isolated neutral Cu–Lu diatomic system, lowest unrestricted SCF solution located | scalar-relativistic LDA (remark: unlike r2SCAN's) | N↑ − N↓ at 0.35 Å separation: 0.00 | N↑ − N↓ at 1.8 Å separation: 0.00
isolated neutral H–C diatomic system, lowest unrestricted SCF solution located | scalar-relativistic Hartree-Fock (remark: unlike r2SCAN's) | N↑ − N↓ at 0.9 Å separation: 3
isolated neutral Tc–Au diatomic system, lowest unrestricted SCF solution located | scalar-relativistic ωB97M-V (remark: unlike r2SCAN's) | N↑ − N↓ at 0.8 Å separation: 2 | N↑ − N↓ at 1.5 Å separation: 2 | N↑ − N↓ at 2 Å separation: 4 | N↑ − N↓ at 2.2 Å separation: 4
an isolated pair of neutral Mn and Os atoms, lowest electronic state found, spin-unrestricted | scalar-relativistic r²SCAN | N↑ − N↓ at 0.3 Å separation: 3 | N↑ − N↓ at 0.35 Å separation: 3 | N↑ − N↓ at 0.4 Å separation: 1 | N↑ − N↓ at 0.45 Å separation: 1 | N↑ − N↓ at 0.5 Å separation: 3 | N↑ − N↓ at 0.6 Å separation: 5
isolated neutral He–Rh diatomic system, lowest unrestricted SCF solution located | scalar-relativistic MP2 (remark: unlike r2SCAN's) | N↑ − N↓ at 2 Å separation: 1 | N↑ − N↓ at 2.8 Å separation: 1
isolated neutral He–Cr diatomic system, lowest unrestricted SCF solution located | scalar-relativistic r²SCAN | N↑ − N↓ at 2.2 Å separation: 6 | N↑ − N↓ at 2.4 Å separation: 6 | N↑ − N↓ at 2.6 Å separation: 6 | N↑ − N↓ at 2.8 Å separation: 6
isolated neutral Mg–Lu diatomic system, lowest unrestricted SCF solution located | scalar-relativistic r²SCAN | N↑ − N↓ at 1.2 Å separation: 3 | N↑ − N↓ at 1.3 Å separation: 3 | N↑ − N↓ at 1.4 Å separation: 3 | N↑ − N↓ at 1.5 Å separation: 3 | N↑ − N↓ at 1.6 Å separation: 3 | N↑ − N↓ at 1.8 Å separation: 3
an isolated pair of neutral N and Mn atoms, lowest electronic state found, spin-unrestricted | scalar-relativistic Hartree-Fock (remark: unlike r2SCAN's) | N↑ − N↓ at 1.2 Å separation: 4 | N↑ − N↓ at 1.3 Å separation: 4
isolated neutral Co–Bi diatomic system, lowest unrestricted SCF solution located | scalar-relativistic MP2 (remark: unlike r2SCAN's) | N↑ − N↓ at 1 Å separation: 0.00 | N↑ − N↓ at 1.4 Å separation: 0.00 | N↑ − N↓ at 1.5 Å separation: 0.00
neutral gas-phase Ti atom, lowest-energy spin-unrestricted solution found | scalar-relativistic MP2 | net number of unpaired spins: 2
isolated neutral K–Ba diatomic system, lowest unrestricted SCF solution located | scalar-relativistic LDA (remark: unlike r2SCAN's) | N↑ − N↓ at 0.3 Å separation: 3 | N↑ − N↓ at 1.4 Å separation: 1
isolated neutral K–Te diatomic system, lowest unrestricted SCF solution located | scalar-relativistic Hartree-Fock (remark: unlike r2SCAN's) | N↑ − N↓ at 0.25 Å separation: 3 | N↑ − N↓ at 0.4 Å separation: 3 | N↑ − N↓ at 0.45 Å separation: 3
isolated neutral Cl–Ag diatomic system, lowest unrestricted SCF solution located | scalar-relativistic MP2 (remark: unlike r2SCAN's) | N↑ − N↓ at 0.4 Å separation: 0.00
isolated neutral Ag–Os diatomic system, lowest unrestricted SCF solution located | scalar-relativistic r²SCAN | N↑ − N↓ at 1 Å separation: 3 | N↑ − N↓ at 1.1 Å separation: 3 | N↑ − N↓ at 1.2 Å separation: 3 | N↑ − N↓ at 1.3 Å separation: 3 | N↑ − N↓ at 1.4 Å separation: 3 | N↑ − N↓ at 1.5 Å separation: 3
isolated neutral Fe–Pb diatomic system, lowest unrestricted SCF solution located | scalar-relativistic MP2 (remark: less sure, as one determinant describes the pair poorly; unlike r2SCAN's) | N↑ − N↓ at 1 Å separation: 4 | N↑ − N↓ at 1.4 Å separation: 4 | N↑ − N↓ at 1.5 Å separation: 6 | N↑ − N↓ at 1.6 Å separation: 6
isolated neutral Cs–Bi diatomic system, lowest unrestricted SCF solution located | scalar-relativistic r²SCAN | N↑ − N↓ at 1.6 Å separation: 0.00 | N↑ − N↓ at 1.8 Å separation: 0.00 | N↑ − N↓ at 2 Å separation: 0.00 | N↑ − N↓ at 2.2 Å separation: 0.00 | N↑ − N↓ at 2.4 Å separation: 0.00 | N↑ − N↓ at 2.6 Å separation: 0.00